Simulation summary

m-Hf$_{0.5}$Zr$_{0.5}$O$_{2}$ (-111) slab in vacuum (P21/c, 5 cation layers), Hf and Zr in alternate planes, with 4 × (O replaced by NH) on each face per 44 Å² cell
functional: r2SCAN+rVV10
remark: not checked against measurements; sensitive to the arrangement of H; the k-mesh can miss a band edge
depth of the bulk conduction band minimum below the mean vacuum level of the two faces: 0.70 eV

isolated slab with 2 metal-atom layers built from bulk P42/nmc ZrO$_{2}$ in the (001) orientation, indexed on a 3.6 × 3.6 × 5.2 Å cell, with 2 H2O taken up on each face per 26 Å² cell
functional: HSE06 on r2SCAN+rVV10 geometries
remark: not checked against measurements; it may have no barrier to the lower form; sensitive to the arrangement of H; only metastable; the k-mesh can miss a band edge
electron affinity E$_{ea}$ of the termination with the higher vacuum energy, using the bulk conduction band edge: 1.14 eV
bulk-referenced electron affinity (lower-vacuum-level side): 0.49 eV

free-standing (010) slab of polar orthorhombic (Pca21) HfO$_{2}$ with 6 cation layers, polar axis c, with 1 NH3 taken up on each face per 26 Å² cell
functional: r2SCAN+rVV10
remark: not checked against measurements; sensitive to the arrangement of H; the k-mesh can miss a band edge
electron affinity E$_{vac}$ − E$_{C}$ (avg. of both sides): 0.92 eV